Calculated properties

| crystal | symmetry | system | functional | remark | formation energy E_f [eV] |
|---|---|---|---|---|---|
| orthorhombic B₅N₄P | Imm2 | neutral B vacancy (V_B) (next to 3 N), relative to the pure elements, supercell of 70 atoms | GGA-PBEsol | doubtful: the cell isn't fully relaxed | 3.06 |
| FeNi2 | P-3m1 | neutral Fe vacancy, 27-atom cell, Fe-rich | GGA-PBEsol | - | 1.76 |
| tetragonal Ba₂Pt₃PdGe₄ | P4̄m2 | neutral Ge vacancy (V_Ge) (site 3 of 3), relative to the pure elements, supercell of 30 atoms | HSE | doubtful: it includes the strain energy of another functional's geometry | 0.98 |
| tetragonal YPtAu₂ | I4̄m2 | neutral Pt on the Au site (Pt_Au) (site 1 of 2), relative to the pure elements, supercell of 36 atoms | SOGGA | doubtful: it includes the strain energy of another functional's geometry | -0.37 |
| hexagonal Sc₂ZrS₃ | P6₃/mmc | neutral S vacancy (V_S) (next to 6 Sc), relative to the pure elements, supercell of 36 atoms | PET-OMat-S (machine-learned potential) | - | 3.75 |
| trigonal Hf₅ZrC₃N₃ | P3m1 | neutral H interstitial (Hᵢ), relative to the pure elements, supercell of 36 atoms | GGA-PBEsol | - | 1.21 |
| hexagonal LaPd₃In₂ | P6₃/mmc | neutral In vacancy (V_In), relative to the pure elements, supercell of 36 atoms | GGA-PBEsol | - | 2.07 |
| orthorhombic In₇N₂PAs₄ | Imm2 | neutral native P interstitial (Pᵢ), relative to the pure elements, supercell of 28 atoms | MACE-MPA-0 (machine-learned potential) | - | 0.31 |
| tetragonal MgInAl | I4mm | neutral In on the Mg site (In_Mg), relative to the pure elements, supercell of 27 atoms | r²SCAN+D3(BJ) | doubtful: it includes the strain energy of another functional's geometry | 0.22 |
| orthorhombic TiNb₂Ge₆ | C222 | neutral Ge vacancy (V_Ge) (next to 5 Ge, 4 Nb and 1 Ti), relative to the pure elements, supercell of 36 atoms | PET-OMAD-S (machine-learned potential) | - | 1.59 |
| monoclinic Pb₃SnS₄ | Pm | neutral S vacancy (V_S) (site 3 of 4), relative to the pure elements, supercell of 32 atoms | r²SCAN+rVV10 | - | 2.27 |
| monoclinic ordered GeS₀.₃₇₅Se₀.₅Te₀.₁₂₅ | Pm | neutral S vacancy (V_S) (site 3 of 3), relative to the pure elements, supercell of 32 atoms | LAK | doubtful: it includes the strain energy of another functional's geometry | 2.27 |